Task: estimate the r2SCAN result for the Mn-Fe-Pt compound Mn₃FePt₁₂ in P4/mmm, #123.
Answer: Drude plasma frequency 5.15 eV, root-mean-square Fermi velocity 4.73 ×10⁵ m/s, ρλ 9.95 ×10⁻¹⁶ Ω m², smallest principal plasma frequency 4.90 eV, largest principal plasma frequency 5.27 eV and product of bulk resistivity and mean free path (ρ0λ) along the optimal axis 9.56 ×10⁻¹⁶ Ω m²

Q: What does r2SCAN give for radium protactinium oxide (RaPaO₃) in Pnma, #62?
A: The me* along b is 0.33 m_0, the electron effective mass me* along the a direction is 0.35 m_0 and the electron effective mass along the c axis is 0.43 m_0.

Task: estimate the r2SCAN result for the La-Fe-Al compound LaFeAl₃ in Pm3̄m, #221.
Answer: L* 74, CIE 1976 a* coordinate -3, CIE b* 2 and C* value in CIELAB color space 4

Task: estimate the r2SCAN result for the Ag-Zn-Ga compound Ag₅Zn₂Ga₁₂ in C2/m, #12.
Answer: (ρλ)_max (worst transport axis) 23.4 ×10⁻¹⁶ Ω m²